First-principles data

Compound; Case; Functional; Remark; Result
clean GaN(10-10); "surface Ga atom (bonded to 3 N, and to C of the adsorbate; 0.2 Å above the adsorbate-free surface's top heavy atom) beside reacted SiHMe3 (split into C2H7Si (on N) and CH3 (on Ga)), at a coverage of 1.01/nm²"; PBEsol ΔSCF on r²SCAN+rVV10 geometries; "its lab check passed, but had no case like this; other products may be lower"; core-level Ga 2p3/2 binding-energy shift (relative to the substrate's own line) 0.29 eV
clean In0.5Ga0.5As(110); "surface Ga atom (bonded to 3 As, and to O of the adsorbate; 0.6 Å below the adsorbate-free surface's top heavy atom) beside intact adsorbed MoO2Cl2, at a coverage of 0.69/nm²"; HSE06 ΔSCF on r²SCAN+rVV10 geometries; "its lab check passed, but had no case like this; the alloy is an ordered stand-in"; core-level Ga 2p3/2 binding-energy shift (relative to the substrate's own line) -0.01 eV
p(2×2) asymmetric-dimer reconstruction of clean Ge(100); "Ga atom (in C4H10Ga; bonded to 2 C, and to 2 Ge of the surface) of reacted GaEt3 (split into C4H10Ga (on Ge) and C2H5 (on Ge)), at a coverage of 0.78/nm²"; r²SCAN ΔSCF on r²SCAN+rVV10 geometries; "not checked against measurements; other products may be lower"; "core-level Ga 2p3/2 binding-energy shift (relative to Ga bonded to 3 C in gaseous GaEt3) -1.80 eV; initial-state part of the Ga 2p3/2 shift (relative to Ga bonded to 3 C in gaseous GaEt3) 0.72 eV; final-state (screening) part of the Ga 2p3/2 shift (relative to Ga bonded to 3 C in gaseous GaEt3) -2.52 eV"
bare GaAs(110); "surface Ga atom (bonded to 3 As, and to Cl of the adsorbate; 0.3 Å below the adsorbate-free surface's top heavy atom) beside reacted Si2Cl6 (split into Cl5Si2 (on As) and Cl (on Ga)), coverage 0.74 per nm²"; PBEsol ΔSCF on r²SCAN+rVV10 geometries; "its lab check passed, but had no case like this; other products may be lower"; core-level Ga 2p3/2 binding-energy shift (relative to the substrate's own line) 0.14 eV
bare β-Ga2O3 (010) surface; "surface Ga atom (bonded to H and 3 O; 0.2 Å below the adsorbate-free surface's top heavy atom) beside reacted B2H6 (split into B2H5 (on O) and H (on Ga)), at a coverage of 0.73/nm²"; r²SCAN ΔSCF on r²SCAN+rVV10 geometries; "its lab check passed, but had no case like this; the surface is metastable, as it has a lower form; other products may be lower"; "core-level Ga 2p3/2 binding-energy shift (relative to the substrate's own line) -0.40 eV; initial-state part of the Ga 2p3/2 shift (relative to the substrate's own line) -0.27 eV; final-state (screening) part of the Ga 2p3/2 shift (relative to the substrate's own line) -0.13 eV"
bare W(110); Ga atom (bonded to 3 C, and to 3 W of the surface) of intact adsorbed GaMe3, coverage 0.88 per nm²; PBEsol ΔSCF on r²SCAN+rVV10 geometries; "not checked against measurements; at best metastable, as a reacted form is lower"; core-level Ga 2p3/2 binding-energy shift (relative to Ga bonded to 3 C in gaseous GaMe3, after adding the adsorbate-free surface's work function) -2.05 eV
Si(100)-(2×1), with one NH2 and one H on each dimer, and every NH2 on the same side of the row; Ga atom (bonded to 3 C, and to N of the surface) of intact adsorbed GaMe3, coverage 0.85 per nm²; r²SCAN ΔSCF on r²SCAN+rVV10 geometries; not checked against measurements; "core-level Ga 2p3/2 binding-energy shift (relative to Ga bonded to 3 C in gaseous GaMe3) -2.94 eV; initial-state part of the Ga 2p3/2 shift (relative to Ga bonded to 3 C in gaseous GaMe3) -1.41 eV; final-state (screening) part of the Ga 2p3/2 shift (relative to Ga bonded to 3 C in gaseous GaMe3) -1.53 eV"